## amorphous gallium zinc oxide with an atomic Ga:Zn ratio of 5:1, O atom (bonded to 3 Ga; 3.60 Å from the defect) at an O vacancy with one H 2.1 Å away (charge -1; as H on metal; the missing O was bonded to 3 Ga; the metals nearest to the vacant site are Ga at 1.5 Å, Ga at 1.6 Å, Ga at 2.1 Å, Ga at 3.2 Å and Zn at 3.3 Å)
LAK on r²SCAN geometries results
remark: such values missed their lab check; a learned potential made the glass; metals trap two of the electrons
nuclear quadrupole coupling constant C_Q of ¹⁷O: 5.20 MHz

## amorphous phase of In-Ga-Zn-O with 2:3:1 cation stoichiometry, O atom (bonded to 1 Ga and 2 Zn at 1.79 to 1.97 Å), quenched sample no. 4, free of defects
DFT-r2SCAN results
remark: such values missed their lab check; a learned potential made the glass
nuclear quadrupole coupling constant C_Q of ¹⁷O: 5.50 MHz
quadrupolar asymmetry: 0.61